Calculated properties

A Zn atom (bonded to 4 O; 2.49 Å from the defect) at an O vacancy holding two H (charge +2; as one H on metal and a hydroxyl; the missing O was bonded to 1 Ga and 2 Zn; nearest metals Ga at 2.1 Å, Zn at 2.2 Å, Zn at 2.5 Å, Zn at 3.3 Å and Ga at 3.9 Å) in low-density amorphous InGaZnO4 (5.53 g/cm³) was studied in LAK on r²SCAN geometries (remark: such values missed their lab check; a learned potential made the glass), where its ⁶⁷Zn quadrupole coupling C_Q (eQV_zz/h) equals -25.8 MHz.
Within rev-vdW-DF2, an adlayer of atomic Si on Si/Ti-terminated C54-TiSi2(131) (axes a < b < c) (1.11 nm² cell) (remark: not checked against measurements; lies above a mixture of thinner and denser layers in rev-vdW-DF2) is found to have a mean formation energy per adsorbate at 3.6 per nm², against SiH4(g) and H2(g) of -0.59 eV and a mean formation energy per adsorbate at 5.4 per nm², against SiH4(g) and H2(g) of -0.47 eV.
The reaction HI(g) → I(surface) + 1/2 H2(g) on clean Pt(111) surface after uptake of 3.7 I atoms/nm² (0.80 nm² cell) was studied in RPBE//r²SCAN+rVV10 (remark: r2SCAN+rVV10 missed its lab check; r2SCAN+rVV10's magnetism here may be an artefact), where its average reaction energy from zero to this coverage equals -1.01 eV.
Hf0.5Zr0.5O2:Zn (6.25 cat%) in the monoclinic P21/c phase with compensating V_O on 3.12% of sites (stress-free, one quasi-random Hf15Zr15Zn2O62 cell) was studied in DFT-LDA (remark: not checked against measurements), where its ΔE relative to the polar Pca2_1 phase equals -39.2 meV per formula unit.
The jump of one solute Sb atom into a neighboring Au vacancy in Au (Fm-3m) (2.92 Å jump with fractional vector 0, 0.5, 0.5) was studied in RPBE + a wind-force scattering model (remark: the same calculation in r2SCAN missed its lab check), where its electromigration wind-force coefficient K, Z*_wind × ρ, with j parallel to the jump vector (negative = force in the direction of electron flow) equals -527 uOhm cm.
Within r²SCAN, the [111] asymmetric tilt GB, 56.4°, (-5 9 -4)/(-18 7 11), in fcc Ir (remark: may depend on the cell's size) is found to have a V_xs/A of 0.29 Å and a shortest Ir–Ir interatomic distance of 2.44 Å.
*SiH2Cl2 → *SiHCl2 + *H on the Co/Si-terminated CoSi(100) facet was studied in harmonic transition-state theory on r²SCAN+rVV10//rev-vdW-DF2 (remark: the same calculation in rev-vdW-DF2 missed its lab check on barriers; it probably has a faster way to split; the slab's lower magnetic state isn't used), where its log10 k_f(200 °C) in s⁻¹ equals 10.2, its log10 k_f(300 °C) in s⁻¹ equals 10.8, its log10 k_f(400 °C) in s⁻¹ equals 11.2, its lg(k_rev/s⁻¹) at 300 °C, site-normalised, unit coverages equals 9.2 and its log10 of the reaction probability per incident gas molecule at 300 °C equals 0.0.
Within r²SCAN, migration of the Al interstitial in bixbyite Y2O3 (path: the lowest for long-range travel, charge +3) (remark: not checked against measurements) is found to have a lowest eigenvalue of the saddle-point elastic dipole tensor relative to the orientation-averaged ground state (positive for lattice expansion) of -12.4 eV, an intermediate principal value of the saddle-point elastic dipole tensor relative to the orientation-averaged ground state (positive = expansive) of -1.7 eV and a maximum eigenvalue of the elastic dipole difference P_saddle − ⟨P_gs⟩, with ⟨ ⟩ the average over orientations (positive = expansive) of 0.6 eV.
A Si atom (bonded to 4 N at 1.65 to 1.77 Å; 3.1 Å from the defect's centre; 2.8 Å into the amorphous Si3N4 from the interface at the metal face (0001) of Al0.25Ga0.75N) at interstitial H (charge +1; 1.5 Å into the amorphous Si3N4 from the interface at the metal face (0001) of Al0.25Ga0.75N) in a stack of Si3N4 on the polar faces of Al0.25Ga0.75N was studied in HSE06 ΔSCF (remark: atoms' shifts narrowly missed their lab check; one small model of the interface; the frozen core made Si's shifts 12% too large in test molecules), where its Si 2p BE shift vs. the same atom without the defect equals 0.36 eV.
Within ωB97M-V/C-PCM//B3LYP-D4, Si–O bond cleavage in Si(OH)3-OSn(OH)3 (tin silicate cluster model) by OH⁻ in aqueous solution (3 further explicit waters, etchant at 1 mol/L, associative path) (remark: this method missed its lab check; the change with temperature is unreliable; the metal has fewer neighbors than in many solids, so may react far more easily than its film; the metal may hold too few waters; forms with a further bridge, which can be much lower, were left out) is found to have a log₁₀(k_TST/s⁻¹) per bond (80 °C, [etchant] = 1 M) of -2.3.
the WSe2 monolayer supported on a polar α-In2Se3-like In2S3 monolayer (2×2 on √3×√3 cells, rotated by 30°, the polar layer strained to fit, the polar layer's dipole away from WSe2, which lies on its sixfold side) was studied in HSE06 on r²SCAN+rVV10 geometries (remark: not checked against measurements), where its valence band maximum of WSe2 relative to that of the polar layer equals 2.046 eV, its WSe2 VB edge position relative to E_vac below the polar layer equals -3.948 eV, its conduction band offset ΔE_c (WSe2 minus polar layer) equals 1.873 eV and its conduction-band minimum (CBM) energy of WSe2, with the vacuum level below the polar layer set to zero equals -1.913 eV.
Si2 adsorbed on RhSi(011) (MnP type, b < a < c setting) with Si termination was studied in RPBE//rev-vdW-DF2 (remark: the same calculation in rev-vdW-DF2 missed its lab check), where its formation energy ΔE_f with respect to gaseous SiH4 and H2 equals -0.14 eV.
Within RPBE//rev-vdW-DF2, the reaction N2H4* → 2 NH2* on Ru(0001) precovered with 9.8 NH per nm² (1.02 nm² cell) (remark: the layer rearranges into a higher form than its reference, and a lower one may exist; the barrier may be too high, as the path starts above the reactants' lowest state) is found to have an E_TS − E(separately adsorbed products) of 1.46 eV.
Dy-substituted wurtzite GaN (25% cation-site substitution) (stress-free, one quasi-random Ga36Dy12N48 cell, single domain) was studied in GGA-PBEsol (remark: not checked against measurements), where its e33 piezoelectric coefficient equals 1.53 C m⁻², its e31 piezoelectric coefficient equals -0.59 C m⁻², its e15 piezoelectric coefficient equals -0.32 C m⁻² and its effective e31 of a clamped film equals -1.31 C m⁻².
Within HSE06 on r²SCAN geometries, a Zn atom (bonded to 4 O; 3.17 Å from the defect) at interstitial H (charge +1; as a hydroxyl; nearest metals Zn at 2.4 Å, Zn at 2.5 Å, Zn at 2.6 Å, Zn at 2.8 Å and Zn at 2.9 Å) in amorphous multicomponent oxide with In, Ga and Zn cations in a mole ratio of 1:3:6 (remark: such values missed their lab check; a learned potential made the glass; includes a lasting rearrangement of the glass) is found to have a ⁶⁷Zn quadrupole coupling C_Q (eQV_zz/h) of 32.0 MHz.
Silicon impurity atoms dissolved in TiC (Fm-3m, #225) (rich limits set by the pure elements or spontaneous vacancies, ignoring other compounds) was studied in r²SCAN (remark: this method missed its lab check; this route is in doubt), where its activation energy for Ti-vacancy-mediated diffusion at equilibrium under Ti-rich conditions, referenced to the most stable site equals 9.47 eV and its activation energy for Ti-vacancy-mediated diffusion at equilibrium under C-rich conditions, referenced to the most stable site equals 8.26 eV.